CdLuNO (space group Pmma)
functional: hybrid DFT (HSE06)
computed minimum direct band gap: 1.803 eV

Ga2Ag2Y (space group I4/mmm)
functional: revTPSS
atomic volume: 19 Å³ per atom

Zn3HgCdTe5 (space group R3m)
functional: PET-OMAD-S (machine-learned potential)
bulk modulus: 44 GPa

NaBrF2 (space group P63/mmc), -1% uniaxial strain along [0001]
functional: BEEF-vdW
energy relative to the unstrained structure: 0.415 meV/atom
uniaxial stress σ (positive in tension): -0.575 GPa

rock-salt GaN (space group Fm-3m), +3% biaxial strain in the (110) plane
functional: hybrid DFT (HSE06)
density: 7.112 g/cm^3
average nearest-neighbor distance: 2.124 Å
shortest center-to-vertex distance in the N coordination polyhedron: 2.124 Å
longest center-to-vertex distance in the N coordination polyhedron: 2.168 Å
out-of-plane strain normal to (110): -1.146 %
experiment: unstrained GaN (hexagonal, P63mc): density 6.1 g/cm³ (293 K)

CdAl2O4 (space group P-42m)
functional: TASK
remark: doubtful
mh* (harmonic average over directions): 4.810 mₑ

YSc2N3 (space group P-3m1)
functional: DFT-PBEsol
density of states N(E) averaged over approximately EF ± 0.2 eV: 0.029 states/eV per atom
Voigt–Reuss–Hill shear modulus: 146.2 GPa
VRH-averaged elastic modulus E: 350.9 GPa
elastic constant C11: 385.6 GPa
elastic constant C12: 99.75 GPa
elastic constant C13: 96.32 GPa

Al2In2AsSb3 (space group Pmm2), on the lattice of In2Ga2AsSb3
functional: DFT (r2SCAN)
remark: without LO-TO splitting
highest optical phonon frequency at Γ: 330 cm-1

Tl4GeBi2S (space group I-42m)
functional: r2SCAN+D3(BJ)-ATM
computed Eg: 0.0 eV

YLaRb2Te4 (space group P2/m)
functional: DFT (LDA)
remark: doubtful
electron effective mass m*: 0.45 mₑ

TiAgNaRb2Se4 (space group C222)
functional: LAK
formation energy: -1.2 eV atom⁻¹

TiHf3CN2 (space group I4mm)
functional: r2SCAN+rVV10
formation energy: -1.4 eV atom⁻¹